DFT results

1. tetragonal Ca-Mg-Ag compound Ca2MgAg2 in P4/mbm: r2SCAN formation energy -0.26 eV per atom
2. monoclinic thallium thorium telluride Tl2ThTe3 in C2/m: r2SCAN + SOC valence spin splitting 0.00 meV, valence spin splitting coefficient α 0.00 eV Å, conduction spin splitting 0.00 meV, conduction spin splitting coefficient α 0.00 eV Å
3. hexagonal Zr-Ga compound Zr2Ga in P6_3/mmc: r2SCAN colour CIELAB (L*) 76, colour CIELAB (a*) 0.00, colour CIELAB (b*) -3, colour CIELAB (C*) 3
4. monoclinic YBrCl2 in C2/m: r2SCAN+rVV10 nearest neighbours (Y–Cl) 2.64 Å, nearest neighbours (Y–Br) 2.79 Å
5. trigonal potassium yttrium plutonium chloride KYPuCl6 in P-31c: r2SCAN+rVV10 shifted to the HSE06 gap calculated onset above band gap 0.06 eV, onset of direct absorption at 10 per μm 1.86 eV, direct absorption at 589 nm 22 per μm, efficiency of an ideal solar cell 0.5 μm thick by direct absorption 26.4 %
6. Ir6In5B2 in P-62m: r2SCAN states at the Fermi level 0.55 per eV per atom
7. tetragonal Ba2CoSi2O7: r2SCAN+U Neel temperature 5.8 K, mean field temperature 12 K, Curie Weiss temperature -12 K, magnon bandwidth 2.0 meV, fastest magnon speed 1.3 km/s, slowest magnon speed 0.12 km/s
8. Ca2IrPt3Si4 in P-4m2: r2SCAN states at Fermi level with spin-orbit coupling 0.30 per eV per atom, cohesive energy with spin-orbit coupling 5.47 eV/atom
9. tetragonal sodium neptunium tungsten oxide NaNpW2O8 in I-4: r2SCAN+U magnetisation 0.29 T
10. trigonal sodium palladium carbide Na2PdC2 in P-3m1: r2SCAN bulk over shear modulus 2.32, longitudinal sound speed 4.88 km/s, transverse sound speed 2.55 km/s, mean sound speed 2.86 km/s, Debye temperature 325 K, minimum lattice thermal conductivity 0.81 W/(m K)
11. hexagonal hafnium iron phosphide Hf6FeP2 in P-62m: r2SCAN states at the Fermi level 0.63 per eV per atom
12. tetragonal Sr-Pd-Ag-Al compound Sr2Pd3AgAl4 in P-4m2: r2SCAN interband ε2 (3 eV) 4.0, interband ε2 (5 eV) 4.6
13. tetragonal lanthanum manganese rhodium germanide La2MnRh3Ge4 in P-4m2: r2SCAN field gradient Vzz (La) -5.07 ×10²¹ V/m², field gradient's asymmetry (La) 0.16, quadrupole coupling size (La) 25.3 MHz, highest NQR line (La) 5.40 MHz, field gradient Vzz (Mn) 0.51 ×10²¹ V/m², field gradient's asymmetry (Mn) 0.14
14. monoclinic Pt-Bi compound Pt2Bi in C2/m: r2SCAN elastic constant (C11) 166 GPa, elastic constant (C12) 114 GPa, elastic constant (C13) 71.7 GPa, elastic constant (C22) 148 GPa, elastic constant (C23) 55.4 GPa, elastic constant (C33) 62.7 GPa
15. orthorhombic Ca-Au-In compound CaAu10In in Pmmm: r2SCAN volume 20.6 Å³ per atom
16. HfNiPd in Amm2: r2SCAN formation energy -0.57 eV per atom